Calculated properties

cubic NiBiSe in No. 198 by r2SCAN+rVV10 -> near-Fermi-level density of states (DOS, window half-width ≈ 0.4 eV) 0.473 states/eV per atom
CaZr5N6, (010)-cut slab, t_film ≈ 15 Å, surface ∥ parent {110}_cubic by HSE06 -> near-Fermi-level density of states (DOS, window half-width ≈ 0.2 eV) 0.254 states/eV per atom
cubic Y2CuGa(1 1 0) in No. 225, 12.3-Å-thick slab by optB88-vdW (remark: doubtful) -> near-Fermi-level density of states (DOS, window half-width ≈ 0.2 eV) 0.728 states/eV per atom
trigonal FeCoAl in No. 156, neutral Fe-on-Co antisite (8-fold site), 36-atom simulation cell by HSE06 -> max. atomic spin moment ms 3.157 μ_B
tetragonal CsRb2IrO4 in No. 119, F-for-O substitution, 1 of 16 replaced by HISS (remark: doubtful) -> computed largest Eg near the Fermi energy 1.933 eV
tetragonal Mg5AgIn4 in No. 123, neutral Ag monovacancy, 40-atom simulation cell by LDA (remark: doubtful) -> near-Fermi-level density of states (DOS, window half-width ≈ 0.4 eV) 0.350 states/eV per atom
rhombohedral SrTiSb2(11-20) in No. 166, 6.2-Å-thick slab by PBEsol -> computed energy gap 0.0 eV
trigonal Y3CuGa2Al3 in No. 157, neutral Al monovacancy, 27-atom simulation cell by r2SCAN -> average outward relaxation of the first-neighbor shell around the defect 0.048 Å, maximum displacement of a host atom from its unrelaxed position 0.125 Å
PdNi5 in P-62m, (10-10) surface, 15.1 Å film by HSE12s (remark: doubtful: it includes the strain energy of another functional's geometry) -> γ_surf 1.0 J/m^2
hexagonal HfNbCS(11-20) in No. 187, 6.6-Å-thick slab by PBEsol -> workfunction 3.8 eV
orthorhombic V2ReMoS8 in No. 25, neutral Mo-on-vanadium antisite (site 1 of 2), 24-atom simulation cell by TM -> near-Fermi-level density of states (DOS, window half-width ≈ 0.4 eV) 0.204 states/eV per atom
orthorhombic cesium tin fluoride in No. 62, neutral F monovacancy (site 2 of 3), 40-atom simulation cell by r2SCAN -> computed largest Eg near the Fermi energy 2.037 eV, computed E_gap (HOMO-LUMO) 1.273 eV